crystal & symmetry & case & method & remark & result \\
\hline
the reactant complex of the gas-phase insertion Al(CH3)2Cl + SiCl2 → Al(SiCl3)(CH3)2 & - & singlet & r2SCAN-D4//ωB97X-D3(BJ) & not checked against measurements & enthalpy at 298 K relative to the separated reactants -86.0 kJ/mol \\
cassiterite (tin(IV) oxide) & - & Y substituting for Sn ($\mathrm{Y_{Sn}}$) & r2SCAN meta-GGA & - & unpaired electrons (charge 0) 1; unpaired electrons (charge -1) 0.0 \\
hydroxylated ZrO$_2$($\bar{1}$11) in the monoclinic phase, with 4.5 bridging OH/nm² & - & HfCl4 adsorbed on a full inhibitor layer of acetylacetone (enol) (bound by Hacac + OH* → C5H7O2* + H2O; 3.0 per nm²), less one molecule per cell,, 1.33 nm² cell & r2SCAN+rVV10 & not checked against measurements; the reference layer relaxed to a lower form & molecular adsorption energy (negative if bound) -2.04 eV \\
amorphous In-Ga-Zn oxide (In:Ga:Zn = 1:3:2) & - & Zn atom (bonded to 4 O at 1.98 to 2.07 Å), defect-free, quenched sample 3 & HSE06 on r2SCAN geometries & such values missed their lab check; a learned potential made the glass & quadrupole coupling C_Q of ⁶⁷Zn 13.6 MHz \\
alpha-quartz SiO2 & P3221 & Re on Si's site, net spin 2 μB at charge +1 and 1 μB at charge 0 & r2SCAN meta-GGA & this method missed its lab check & transition level above valence band (+1/0) 3.08 eV; transition level below conduction band (+1/0) 3.52 eV \\
gaseous OsOF4 & - & name: tetrafluorooxoosmium & binary-encounter-Bethe (BEB) theory on Hartree-Fock orbitals with an ωB97M-V threshold & not checked against measurements; its ionization threshold is unsure; Hartree-Fock's electronic state may differ from DFT's & total electron-impact ionization cross section at 12 eV 0.0224 Å²; total electron-impact ionization cross section at 15 eV 0.178 Å²; total electron-impact ionization cross section at 20 eV 0.716 Å²; total electron-impact ionization cross section at 30 eV 3.25 Å²; total electron-impact ionization cross section at 50 eV 6.27 Å²; total electron-impact ionization cross section at 70 eV 7.65 Å² \\
amorphous Ga2O3 & - & O atom (bonded to 4 Ga at 1.85 to 2.10 Å), defect-free, quenched sample 4 & r2SCAN meta-GGA & such values missed their lab check; a learned potential made the glass & quadrupole coupling C_Q of ¹⁷O 2.83 MHz; field-gradient asymmetry η 0.66 \\
amorphous In$_2$O$_3$ & - & O atom (bonded to 4 In; 3.57 Å from the defect) at interstitial H (charge -1; as H on metal; nearest metals In at 1.8 Å, In at 2.0 Å, In at 2.5 Å, In at 3.3 Å and In at 3.7 Å) & LAK on r2SCAN geometries & such values missed their lab check; a learned potential made the glass; usually not the lowest form at this charge & quadrupole coupling C_Q of ¹⁷O -2.92 MHz \\
amorphous InGaZnO$_4$ & - & Zn atom (bonded to 4 O at 1.89 to 2.08 Å), defect-free, quenched sample 8 & HSE06 on r2SCAN geometries & such values missed their lab check; a learned potential made the glass & quadrupole coupling C_Q of ⁶⁷Zn 21.6 MHz \\
dissociation of TaCl$_5$(C$_2$H$_4$) into TaCl$_4$(C$_2$H$_4$) and Cl in the gas phase & - & - & ωB97M-V//ωB97X-D3(BJ) & not checked against measurements & bond dissociation energy at 0 K 3.39 eV \\
amorphous In-Ga-Zn-O (In:Ga:Zn = 10:1:1) & - & metal atom (of those within 4 Å) whose 1s level changes most at interstitial H (charge +1) & LAK ΔSCF on r2SCAN geometries & not checked against measurements; a learned potential made the glass & scatter (1σ) of the core-level Zn 2p binding-energy shift (over 5 sites where that is Zn) 0.17 eV \\
slab model of the monoclinic Hf$_{0.5}$Zr$_{0.5}$O$_2$ ($\bar{1}$11) surface (P21/c, free-standing, 8 cation layers) & - & Hf and Zr in alternate planes, with 4 H2O taken up on each face per 44 Å² cell & LDA on r2SCAN+rVV10 geometries & not checked against measurements; some molecules are loosely bound and turn easily; sensitive to the arrangement of H & magnitude of the difference between its faces' vacuum levels 0.05 eV \\
amorphous TiSi2O6 & - & one H2 molecule, at one cell's bottleneck, in a ring of 2 Ti, 4 Si and 6 O atoms, centred 1.94 Å from the nearest atom of the undisturbed glass, closest contact H to O 2.26 Å & r2SCAN+rVV10 & a learned potential made the glass & length of the hop over the barrier 3.7 Å; largest net move of an atom of the glass in the hop over the barrier 0.1 Å; barrier of that single hop from its shallower side (at coarser settings) 0.24 eV; barrier of that single hop from its deeper side (at coarser settings) 0.25 eV \\
a-Ta$_3$N$_5$ & - & reaction Ta-N + H2O → Ta-OH + H-N of one molecule with one Ta-N bond, at one 2.09 Å bond picked as typical, with the attacked Ta bonded to 5 N, and the leaving N to 4 Ta at angles of 97°, 99° and 148° to the bond, at the transition state & r2SCAN+rVV10 & a learned potential made the glass; other bonds change too; the attacked bond doesn't fully break & Bader charge of the attacked Ta 2.61 e; Bader charge of the leaving N -1.65 e; Bader charge of the molecule's O -1.28 e; Bader charge of the transferred H 0.54 e \\
fluorine incorporated in place of oxygen in an amorphous In-Zn-O network (In-to-Zn ratio of 1 to 3) & - & mean over sites & HSE06 hybrid DFT & a learned potential made the glass; not checked against measurements; the sites that gave a value needn't be typical & reaction energy of filling the O vacancy (negative if favourable) (from ½F2, charge 0 when empty and +1 when filled, Fermi level at the conduction band minimum) -4.57 eV; reaction energy of filling the O vacancy (negative if favourable) (from ½F2, charge +2 when empty and +1 when filled, Fermi level at the conduction band minimum) -4.12 eV \\
gaseous SnH2Et2 & - & name: diethyldihydridotin & binary-encounter-Bethe (BEB) theory on Hartree-Fock orbitals with an ωB97M-V threshold & not checked against measurements & electron-impact ionization rate coefficient (Maxwellian electrons, kT = 2 eV) 3.9e-16 m³/s; electron-impact ionization rate coefficient (Maxwellian electrons, kT = 3 eV) 3.2e-15 m³/s; electron-impact ionization rate coefficient (Maxwellian electrons, kT = 5 eV) 2.1e-14 m³/s; electron-impact ionization rate coefficient (Maxwellian electrons, kT = 10 eV) 1.1e-13 m³/s \\
reaction 2 Ni(CH2CHCH2)2(g) + 4 SiHCl3(g) → Ni2Si(s) + 3 SiCl4(g) + 4 CH3CHCH2(g) & - & - & r2SCAN+rVV10//rev-vdW-DF2 & this method missed its lab check, putting depositions too far uphill & electronic reaction energy -5.08 eV; reaction free energy with each gas at 1 bar (200 °C) -5.52 eV; reaction free energy with each gas at 1 bar (300 °C) -5.67 eV; reaction free energy with each gas at 1 bar (400 °C) -5.81 eV \\
gas-phase dissociation AsMe2(iPr) → AsMe2 + iPr & - & - & CCSD(T)//ωB97X-D3(BJ) & not checked against measurements & bond dissociation energy at 0 K 2.59 eV \\
reaction [VO$_2$(OH)$_2$]⁻(aq) ⇌ [VO$_3$(OH)]²⁻(aq) + H⁺(aq) & - & - & ωB97M-V/SMD//B3LYP-D4 with 12 explicit outer waters & this method missed its lab check; the method's mean absolute error on like measurements is 1.6 log units & pKa at 25 °C 8.1; standard Gibbs energy of reaction at 25 °C 46.4 kJ/mol \\
reaction Ti(N(CH3)2)2(NH)Cl2* → Ti(N(CH3)2)2Cl2* + NH* on N/Ti-terminated TiN(100) & - & - & r2SCAN+rVV10//rev-vdW-DF2 & this method puts whole depositions too far uphill & reaction energy (each species adsorbed separately) 1.05 eV \\
electron-impact polar dissociation of YF gas to F⁻ + Y⁺ & - & - & ωB97M-V//ωB97X-D3(BJ) & not checked against measurements; a ground state's spin is unsure; spin-contaminated & thermochemical threshold energy at 0 K 9.69 eV \\
CHCHC(O)CHCC* on Rh(211) & - & - & optB88-vdW//rev-vdW-DF2 & the same calculation in rev-vdW-DF2 missed its lab check & formation energy (against CH4(g), H2O(g) and H2(g)) 6.60 eV \\
gaseous Sb(NMe2) & - & - & PBE0-D3(BJ) & a ground state's spin is unsure & dipole moment 1.06 D; HOMO energy -4.98 eV; calculated HOMO-LUMO gap 2.49 eV; zero-point energy 212.2 kJ/mol; standard entropy at 298 K 341 J/(mol K); harmonic wavenumber of the strongest infrared band 2974 cm-1 \\
Al(OAc)$_2$⁺ → Al(OAc)⁺ + OAc (gas phase) & - & - & ωB97M-V//ωB97X-D3(BJ) & not checked against measurements & dissociation energy at 0 K 6.44 eV \\